First-principles data

NaCaMn3Si5O14(OH) in P-1 | r²SCAN+U shifted to the HSE06 gap | refractive index n (λ → ∞) 1.68 | high-frequency dielectric constant 2.82 | optical constant n at 589 nm 1.69 | optical birefringence (λ → ∞) 0.018 | Δn at 589 nm 0.019 | Abbe value 62 [experiment: refractive index = 1.686 (marsturite, at 589 nm, least principal value)]
Ba2CaAu3Bi4 in P-4m2 | r²SCAN+rVV10 | imaginary part of the interband dielectric function at 0.5 eV 15 | imaginary part of the interband dielectric function at 0.75 eV 16 | imaginary part of the interband dielectric function at 1 eV 11 | imaginary part of the interband dielectric function at 1.25 eV 15 | imaginary part of the interband dielectric function at 1.5 eV 17 | imaginary part of the interband dielectric function at 2 eV 15